Calculated properties

r2SCAN+rVV10 run on AlGa2SbTe6 (#1) finished: density = 5.48 g/cm³, energy above competing phases = 20 meV/atom, cohesive energy = 3.10 eV/atom
DD-RSH-CAM with spin-orbit coupling run on YAsO4 (#63) finished: computed band gap = 8.08 eV